DFT results

When the gas-phase dissociative ionization e⁻ + HfCl3(NMe2) → HfCl3 + NMe2⁺ + 2 e⁻ is calculated with r2SCAN-D4//ωB97X-D3(BJ) (remark: not checked against measurements; a ground state's spin is unsure; the ion is taken intact, though it has a lower isomer), the thermochemical onset at 0 K is 12.63 eV. We ran rev-vdW-DF2 on r2SCAN+rVV10 geometries on one V atom on free-standing monolayer 1T-SnS2 with one S vacancy in the upper face (remark: not checked against measurements; assumes that the spin changes freely) and found that its energy barrier for passing through the monolayer from its lowest-energy site is 2.85 eV. When the isolated neutral Rb–Xe diatomic system (lowest electronic state found, spin-unrestricted) is calculated with scalar-relativistic r2SCAN, the total spin squared ⟨S²⟩ at an interatomic distance of 0.7 Å is 0.75, the total spin squared ⟨S²⟩ at an interatomic distance of 0.8 Å is 0.75, the total spin squared ⟨S²⟩ at an interatomic distance of 0.9 Å is 0.75, the total spin squared ⟨S²⟩ at an interatomic distance of 1 Å is 0.75, the total spin squared ⟨S²⟩ at an interatomic distance of 1.1 Å is 3.76 and the total spin squared ⟨S²⟩ at an interatomic distance of 1.2 Å is 3.76. We ran HSE06 on r2SCAN geometries on an In atom (neighbours O at 2.13, 2.14, 2.14, 2.23 and 2.29 Å; H at 1.90 Å; nearest metal Zn at 2.99 Å; 1.9 Å from the defect) at interstitial H (charge -1; as H on metal; nearest metals In at 1.9 Å, In at 1.9 Å, Ga at 3.2 Å, Ga at 3.2 Å and Zn at 3.3 Å) in low-density amorphous InGaZnO$_{4}$ (4.75 g/cm³) (remark: such values missed their lab check, which had only other elements; a learned potential made the glass; usually not the lowest form at this charge; includes a lasting rearrangement of the glass; the sign means little, as η is near 1) and found that its C_Q (e²qQ/h) of ¹¹⁵In is 77 MHz and its asymmetry parameter of the nuclear quadrupole interaction is 0.95. We ran r2SCAN on an O atom (bonded to 2 In, 1 Ga and 1 Zn at 1.90 to 2.40 Å) in amorphous 2:1:2 indium-gallium-zinc oxide (defect-free, quenched sample 3) (remark: such values missed their lab check; a learned potential made the glass) and found that its ¹⁷O quadrupole coupling C_Q (eQV_zz/h) is 1.10 MHz and its asymmetry parameter of the nuclear quadrupole interaction is 0.59. When gaseous Fe(CO)2(NO)2 (name: dicarbonyldinitrosyliron) is calculated with ωB97M-V//ωB97X-D3(BJ) (remark: spin-contaminated), the iron 3d content of the orbital vacated by vertical electron removal is 75 %, the carbon 2s content of the orbital vacated by vertical electron removal is 7 %, the oxygen 2p content of the orbital vacated by vertical electron removal is 7 % and the RMS radius of the vertically ionized orbital is 1.2 angstrom. We ran PBEsol ΔSCF on r2SCAN+rVV10 geometries on a surface Al atom (bonded to 6 Ru and Al, and to N and Si of the adsorbate; 0.2 Å above the adsorbate-free surface's top heavy atom) beside reacted SiH3(NEt2) (split into C4H11NSi (on Al and Ru) and 2 × H (on Ru)) on RuAl(110) (clean surface) (coverage 1.00 per nm²) (remark: its lab check passed, but had no case like this; other products may be lower) and found that its Al 2p3/2 relative binding energy (substrate line set to zero) is 0.63 eV. When the loss of one H atom from adsorbed NH$_{2}$NH to the Rh(211) surface, leaving NHNH* and H* is calculated with optB88-vdW//rev-vdW-DF2 (remark: the same calculation in rev-vdW-DF2 missed its lab check), the activation energy from the adsorbed reactant is 1.04 eV. We ran r2SCAN+rVV10 on the initially clean (10$\bar{1}$0) facet of wurtzite-phase ZnO with HF adsorbed to an areal density of 4.5 × 10¹⁴ cm⁻² (1.34 nm² cell) (remark: a rebuilt layer, which a real surface needn't reach) and found that its average Bader charge, before surface modification, on surface Zn atoms that receive 1 added F is 1.27 e, its post-modification mean Bader charge of surface Zn bound to 1 added F is 1.33 e, its mean Zn–O back-bond length before modification, for back bonds that stay intact, surface Zn bonded to 1 of the added F is 1.932 angstrom and its mean bond distance from surface Zn carrying 1 added F to its back-bonded O neighbours, intact bonds, after modification is 1.953 angstrom. When the (103) surface of ZrAl3 (I4/mmm) (outer planes as cut: Al/Al/Al/Al at depths of 0.0/0.4/0.8/1.2 Å, number 2 by rising energy of 2 such terminations, which differ deeper down, axes: 4.0 × 4.0 × 17.3 Å) is calculated with optB88-vdW//rev-vdW-DF2 (remark: not checked against measurements), the γ$_{surf}$ (at mid-range chemical potentials) is 1.51 J/m^2. We ran r2SCAN on interstitial H in a metal/insulator/metal stack of amorphous SiO$_{2}$ between Ru(0001) electrodes, with 1.1 more O per nm² (9.7 Å from the electrode's outer plane at interface 1, in the amorphous SiO2, 10.5×10¹³ per cm²) (remark: one site in one model) and found that its charge state at the electrode Fermi level is 1 e, its number of electrons transferred from the defect to the electrode (Bader) is 0.55, its Bader charge on H is 0.67 e and its minimum bond length at the H atom (H–O bond) is 1.04 angstrom. When a complex of substitutional Si on the Al site and interstitial H in theta-Al$_{2}$O$_{3}$ (in its lowest form at each charge) is calculated with DD-r2SCAN (remark: the pair may not be bound; not checked against measurements), the minimum eigenvalue of the elastic dipole tensor P(q = +2), electron chemical potential at the VBM (positive for a defect that expands the host) is -4.8 eV, the median eigenvalue of P$_{ij}$ for q = +2 and E$_{F}$ = E$_{v}$ (positive = lattice expansion) is 2.5 eV and the largest eigenvalue of the defect force-dipole tensor at charge +2, with the Fermi level at the valence band edge (positive when the defect expands the lattice) is 6.5 eV. We ran r2SCAN+rVV10 on wurtzite-structure AlN with 50% of its cation sites occupied by Sc ((0001) film at -2% biaxial strain, one quasi-random Al24Sc24N48 cell, lowest unconstrained path found for polarization reversal in 48 formula units) (remark: not checked against measurements) and found that its activation barrier for ferroelectric switching is 58.8 meV per formula unit. When the reaction Si-CH3 + H2 → Si-H + CH4 of one molecule with one Si-CH3 bond in hydrogenated amorphous silicon carbonitride (a-SiCN:H, 39 at.% H, Si$_{36}$N$_{22}$C$_{28}$H$_{54}$ cell) (at one 1.87 Å bond picked as typical, with the attacked Si bonded to 1 H and 3 C, and the leaving C to 3 H and 1 Si at angles of 105°, 113° and 114° to the bond) is calculated with transition-state theory on r2SCAN+rVV10 (remark: not checked against measurements; the glass is a bond-switching model; other bonds change too; no tunnelling or back reaction), the decadic logarithm of the kinetic prefactor in s⁻¹ with the zero-point vibrational term at 25 °C is 10.0, the log₁₀ k (k in s⁻¹, from the reactant complex, 400 °C) is -11.2, the log10 per-bond rate (s⁻¹, equilibrated with 1 bar of gas, 400 °C) is -13.9, the decadic logarithm of the kinetic prefactor in s⁻¹ with the zero-point vibrational term at 400 °C is 10.0, the log₁₀ k (k in s⁻¹, from the reactant complex, 900 °C) is -2.3 and the log10 per-bond rate (s⁻¹, equilibrated with 1 bar of gas, 900 °C) is -5.1. When the reaction 3/2 [RhCl(CO)2]2(g) + 11/2 SiH3N(CH3)2(g) → Rh3Si4(s) + 11/2 CH3NCH2(g) + 3/2 SiCl2(g) + 6 CO(g) + 11 H2(g) is calculated with ωB97M(2) with measured sublimation enthalpies and rev-vdW-DF2's formation energy of the solid (remark: the same calculation in ωB97M-V missed its lab check), the change in enthalpy on reaction, ΔH, at 298 K is 5.40 eV. We ran ωB97M-V//ωB97X-D3(BJ) on the gas-phase dissociation BH2(PH3) → BH2 + PH3 (remark: not checked against measurements) and found that its dissociation energy at 0 K is 1.49 eV. We ran HSE06 on a substitutional O atom in α-Ge (at the measured lattice, charge -2, Cs symmetry) and found that its average O–Ge bond length (2 bonds of the defect O, 64-site supercell, single k-point) is 1.813 angstrom. We ran r2SCAN on r2SCAN+rVV10 geometries on an F atom (in ClF2; bonded to Cl; F-Cl 1.64 Å) of reacted ClF3 (split into ClF2HO (with OH from the slab, with no bond to the surface) and F (on Si)) on silanol-terminated SiO$_{2}$ (α-cristobalite, (101) face) with 4.9 single ≡Si–OH sites per nm² (coverage 0.61 per nm²) (remark: other products may be lower) and found that its F Bader charge (ground state) is -0.39 e. We ran DLPNO-CCSD(T)/CBS//B3LYP-D4 plus ωB97M-V/SMD solvation with no outer waters and a literature proton hydration energy on the reaction [Ga(C$_{6}$H$_{5}$O$_{2}$)(H$_{2}$O)$_{4}$]²⁺ ⇌ [Ga(C$_{6}$H$_{4}$O$_{2}$)(H$_{2}$O)$_{4}$]⁺ + H⁺ in aqueous solution (ligand, in any protonation state: catecholate) (remark: the same calculation in ωB97M-V/SMD missed its lab check; the method's mean absolute error on like measurements is 4.4 log units) and found that its acid ionization constant (pK_a) at 25 °C is -4.9. When a substitutional nitrogen impurity (N_O) in amorphous In-Ga-Zn-O of composition In:Ga:Zn = 1:1:4 (at an O site originally bonded to Zn at 1.90 Å, Zn at 1.91 Å, In at 2.07 Å) is calculated with HISS (remark: a learned potential made the glass; not checked against measurements, and a related check on crystals missed; one site in one model; may include the glass's own relaxation; includes a lasting rearrangement of the glass), the (-1/+1) charge transition level below the CBM is 1.42 eV and the (-1/+1) charge transition level above the VBM is 1.90 eV. We ran rev-vdW-DF2 on the reaction cyclo[C(CH3)N(CH3)SiHN(CH3)]* → SiHN(C(CH3)(NCH3))(CH3)* on Ir(111) (remark: not checked against measurements) and found that its ΔE$_{rxn}$ (species adsorbed separately) is 0.09 eV. We ran HSE06 (partly with r2SCAN force constants) + T-matrix and Boltzmann transport on interstitial O in cubic BAs (neutral, 1e20 defects/cm³) (remark: the same calculation in r2SCAN missed its lab check; from a small supercell, whose images affect the defect strongly; rough, as an atom is too loosely held to be harmonic) and found that its κ$_{L}$ (300 K, boundary MFP 20 nm) is 20.6 W/mK, its κ$_{L}$ (300 K, boundary MFP 100 nm) is 60.9 W/mK and its κ$_{L}$ (300 K, boundary MFP 1000 nm) is 138 W/mK. When Si-Ge bond oxidation in an aqueous medium with HO$_{2}$⁻ as the oxidant (SiGe represented by a Si(OH)$_{3}$-GeH$_{3}$ cluster) (3 further explicit waters, etchant at 1 mol/L, multistep oxidation) is calculated with r2SCAN-D4/SMD//B3LYP-D4 (remark: this method missed its lab check; ωB97M-V's barriers for Ge and SiGe are far above those from measured etch rates), the Gibbs energy of activation at 25 °C taken as the largest increase from the reactants or any preceding minimum is 39.4 kJ mol⁻¹ and the log10 of the reaction rate per bond in 1/s from the Eyring equation at 25 °C with 1 M etchant is 5.9. We ran RPBE//rev-vdW-DF2 on SiH$_{3}$SiHSiH$_{3}$ adsorbed on tetragonal MoSi$_{2}$(110) with mixed Mo/Si termination (remark: the same calculation in rev-vdW-DF2 missed its lab check; an adsorbate has partly split; some starts fell apart, so it may be short-lived) and found that its ΔE$_{f}$ [SiH$_{4}$(g)/H$_{2}$(g) reference] is -1.58 eV.